First-principles data

Calculations on the reaction B-C + HF → B-F + H-C of one molecule with one B-C bond in amorphous SiBCN containing 8 atomic percent hydrogen (modeled as Si$_{28}$B$_{24}$N$_{54}$C$_{8}$H$_{10}$) (at one 1.59 Å bond picked for a low transition state, with the attacked B bonded to 2 N and 1 C, and the leaving C to 3 B and 1 Si at angles of 99°, 116° and 126° to the bond, with the molecule beside it, before it reacts) with r2SCAN+rVV10 (remark: the glass is a bond-switching model) yield a Bader charge on the attacked B atom of 2.14 e, a net atomic charge of the leaving C from Bader analysis of -2.57 e, an atoms-in-molecules (AIM) net charge of the molecule's fluorine of -0.82 e and a QTAIM charge of the transferred H atom of 0.74 e. Calculations on interstitial B in BN [F$\bar{4}$3m, cubic] (charge 0, spin 1/2, about C2v symmetry, nucleus: B with 3 N at 1.54 to 1.57 Å and 1 B at 1.55 Å, 2.33 Å from the atom with the most spin, mean of 2 alike) with HSE06 (remark: in a test radical the isotropic part was over 25% off the all-electron value) yield a boron-11 hyperfine tensor eigenvalue closest to zero of 78.6 MHz, an intermediate-magnitude principal value of the ¹¹B hyperfine tensor of 79.3 MHz, a largest-magnitude principal value of the ¹¹B hyperfine tensor of 127 MHz and a core-polarization contribution to the ¹¹B isotropic hyperfine coupling constant of -18.2 MHz.